DFT results

Within MS-PBEl, Vac(Mo)⁰ (next to 2 Mo and 6 Ta) in Ta2Mo5 [R-3m] (calculated in a cell of 28 atoms) is found to have a density of states within about 0.4 eV of the Fermi level of 0.604 states/eV per atom. Within r2SCAN+rVV10, Fr2WOCl5 [I4mm] is found to have a density of states within about 0.4 eV of the Fermi level of 0.290 states/eV per atom.